First-principles data

r2SCAN+rVV10 gives I41/a SrWO4(112) on P-1 HfZrO4(001) [baddeleyite (001)] a work of separation of 1.56 J/m², a shortest distance across of 2.02 Å and an interface dipole of -0.22 eV. r2SCAN+rVV10 predicts that the face-centered cubic Pb(111)/orthorhombic PdSe2(001) interface has a shortest distance across of 3.05 Å and an interface dipole of -0.81 eV. r2SCAN+rVV10 with HSE06 band edges predicts that a L12 Ni3Si(100)/tetragonal PtS(101) Schottky contact (remark: this method failed a lab check: a barrier's change between two metals on one substrate) has an electron barrier of 0.59 eV and a hole barrier of 0.98 eV. r2SCAN with HSE06 band edges gives TaRu on ZnO(10-10) (remark: this method failed its lab check) an electron barrier of -0.31 eV and a hole barrier of 2.81 eV. r²SCAN gives LaSi2 deposited on Ga2AsP(001) an interface energy of 0.14 J/m². r²SCAN gives Ge_Si at the Ti5Si3(10-11)/Si(001) interface (1.69 x 10^14 cm^-2) (remark: the contact is strongly strained; an idealized interface; this method failed its lab check) an energy relative to the main interface site (in place of Si, in the interior of Si) of 0.03 eV, an energy relative to the main interface site (in place of Si, in the seventh atomic layer of Si) of 0.03 eV, an energy relative to the main interface site (in place of Si, in the third atomic layer of Si) of 0.00 eV, an energy relative to the main interface site (in place of Si, in the second atomic layer of Si) of 0.03 eV, an energy relative to the main interface site (in place of Si, in the first atomic layer of Si) of 0.05 eV and an energy relative to the main interface site (in place of Si, in the interior of Ti5Si3) of 0.17 eV. r2SCAN+rVV10 gives the chalcopyrite AgAlTe2(103)/chalcopyrite CuInTe2(103) interface, lattice match 2 a work of separation of 1.25 J/m², a shortest distance across of 2.58 Å and an interface dipole of 0.42 eV. r2SCAN+rVV10 with HSE06 band edges gives a tetragonal WSi2(001)/rhombohedral AgInO2(01-12) Schottky contact (remark: this method failed a lab check: a barrier's change between two metals on one substrate) an electron barrier of -0.62 eV and a hole barrier of 2.24 eV. r2SCAN with hybrid band edges gives 4H-SiC covered by a-In0.8La0.2O1.5 (remark: a learned potential made the glass; this method failed a lab check: barrier for electrons) an electron barrier of -2.093 eV. r2SCAN with HSE06 band edges predicts that Rh deposited on SiGe(110) has an electron barrier of 0.72 eV and a hole barrier of 0.32 eV. r2SCAN+rVV10 with HSE06 band edges gives a film of cubic ZnGa2O4(100) on tetragonal FeGa3(001) a valence offset (film less substrate) of -3.26 eV and a conduction offset (film less substrate) of 0.24 eV. r2SCAN with hybrid band edges predicts that amorphous In0.7Ti0.3O1.65 on 4H-SiC (remark: a learned potential made the glass) has a hole barrier of 2.272 eV. r2SCAN+rVV10 with HSE06 band edges predicts that Ta(110) on LaScO3(001) (orthorhombic perovskite structure) has an electron barrier of 1.86 eV. r2SCAN+rVV10 with HSE06 band edges gives a hexagonal NiAs(10-11)/monoclinic In2Ge2O7(111) Schottky contact (remark: this method failed a lab check: a barrier's change between two metals on one substrate) an electron barrier of 0.42 eV and a hole barrier of 3.46 eV. r2SCAN+rVV10 gives the fcc Cu(110)/tetragonal TiGa3(112) interface a work of separation of 3.00 J/m², a shortest distance across of 2.36 Å and a contact potential of 0.39 eV. HSE06+SOC gives Si0.21875Ge0.78125/Ge on Ge(001) an electron barrier from the first layer into the second of 0.039 eV, a hole barrier from the first layer into the second of -0.136 eV, a calculated first layer's gap of 0.813 eV and a calculated second layer's gap of 0.716 eV. r2SCAN+rVV10 with HSE06 band edges predicts that a film of cubic Gd3Ga5O12(110) on tetragonal Ba2ZnN2(110) (remark: 4f levels left out) has a valence offset (film less substrate) of -2.62 eV and a conduction offset (film less substrate) of 1.40 eV. r2SCAN+rVV10 gives the ζ-Fe2N-type W2C(101)/face-centered cubic Pt(110) interface a work of separation of 5.47 J/m², a shortest distance across of 2.15 Å and a contact potential of -1.19 eV. r2SCAN+rVV10 with HSE06 band edges gives a hexagonal Ti2GaC(10-10)/rhombohedral GeTe(11-20) Schottky contact (remark: this method failed a lab check: a barrier's change between two metals on one substrate) an electron barrier of 0.66 eV. HSE06 with r2SCAN's spin-orbit shift predicts that GeH on MoTeS (remark: unreliable, as it has next to no gap) has a calculated lower sheet's gap of 1.490 eV and a calculated upper sheet's gap of 1.952 eV. r2SCAN+rVV10 gives the cubic Mo3Ge(110)/trigonal SiO2(01-11) interface a shortest distance across of 2.08 Å. r2SCAN+rVV10 gives Sr(001) on Mo-ended MoC(0001) (tungsten carbide structure) a work of separation of 1.63 J/m², a work of adhesion (at most twice the metal's surface energy) of 0.84 J/m², a contact angle of 0 degrees and a spacing of 2.92 Å. r2SCAN+rVV10 gives P63/mmc ZrNi3(10-10) on Pm-3m VTc(110) a work of separation of 4.89 J/m², a shortest distance across of 2.24 Å and a contact potential of 0.17 eV. r2SCAN+rVV10 predicts that Fm-3m ScSb(100) on Fm-3m Au(100) has a work of separation of 1.86 J/m², a shortest distance across of 2.95 Å and a contact potential of -0.87 eV. HSE06+SOC predicts that the GaP0.5As0.5/In0.125Al0.6875Ga0.1875P heterojunction, coherently strained to (110)-oriented GaP0.5As0.5 has an electron barrier from the first layer into the second of -0.466 eV, a hole barrier from the first layer into the second of 0.653 eV, a calculated first layer's gap of 2.013 eV and a calculated second layer's gap of 2.199 eV. r2SCAN with HSE06 band edges gives ReO3 deposited on c-BN(001) (remark: this method failed its lab check) an electron barrier of 4.68 eV and a hole barrier of 1.10 eV. r2SCAN+rVV10 with HSE06 band edges gives a film of rhombohedral NaTlO2(10-11) on hexagonal AlN(10-10) a valence offset (film less substrate) of -0.27 eV and a conduction offset (film less substrate) of -4.09 eV. r2SCAN+rVV10 predicts that the trigonal Ta2C(01-11)/tetragonal Mo5Si3(101) interface has a work of separation of 4.62 J/m², a shortest distance across of 2.13 Å and a contact potential of 0.00 eV. r2SCAN+rVV10 with dielectric-dependent hybrid r2SCAN band edges predicts that a film of tetragonal InGaP2(100) [zincblende (110)] on tetragonal AlInP2(100) [zincblende (110)] (remark: not checked against measurements) has a valence offset (film less substrate) of 0.31 eV and a conduction offset (film less substrate) of -0.16 eV. r2SCAN+rVV10 gives the tetragonal TiAl3(001)/cubic YNiBi(110) interface a shortest distance across of 2.40 Å and an interface dipole of 0.65 eV. r2SCAN+rVV10 with HSE06 band edges gives In2Se3-tet on PtS2 (remark: this method failed a lab check: barrier for holes) a hole barrier from the lower sheet into the upper of -1.364 eV. r2SCAN+rVV10 gives the tetragonal Sn(100)/rhombohedral Sb2Te3(0001) interface a shortest distance across of 3.27 Å and an interface dipole of -0.22 eV.